Calculated properties

rev-vdW-DF2 predicts that the reaction Ni(CH2CHCH2)(Cp)* → Ni(CH2CHCH2)* + (Cp)* on Ni-terminated δ-Ni2Si(100) (axes b < a < c) precovered with 4.8 I per nm² (1.05 nm² cell) (remark: this method missed its lab check on clean surfaces' barriers; the layer rearranges into a higher form than its reference, and a lower one may exist) has a forward barrier Ea,fwd, referenced to the adsorbed reactant of 0.90 eV and an apparent activation barrier, referenced to the gas-phase reactant of 0.06 eV.